{"compound": "(001)-oriented tetragonal Pd4Cr surface", "space_group": "I4/m", "system": "film 7.7 angstroms in thickness", "method": "HSEsol", "remark": "not the ground state", "near-Fermi-level density of states (DOS, window half-width ≈ 0.2 eV) [states/eV per atom]": 0.409, "DOS spin polarization near E_F [%]": 54.66, "highest spin moment of any atom [Bohr magnetons]": 3.828}
{"compound": "(11-20)-oriented trigonal Ni3Ru5 surface", "space_group": "P3m1", "system": "film 4.0 angstroms in thickness", "method": "HSE06", "near-Fermi-level density of states (DOS, window half-width ≈ 0.2 eV) [states/eV per atom]": 0.410, "DOS spin polarization near E_F [%]": 13.86, "highest spin moment of any atom [Bohr magnetons]": 1.264}
{"compound": "Mg2Zn2Al", "system": "(100) film, about 13 Å thick (on the ordered crystal's own axes), with Pb for the outermost Mg", "method": "PBEsol+D3(BJ)", "remark": "doubtful", "near-Fermi-level density of states (DOS, window half-width ≈ 0.2 eV) [states/eV per atom]": 0.407}
{"compound": "tetragonal Ni4PdSc5", "space_group": "P4/mmm", "method": "r²SCAN+rVV10", "near-Fermi-level density of states (DOS, window half-width ≈ 0.2 eV) [states/eV per atom]": 0.644}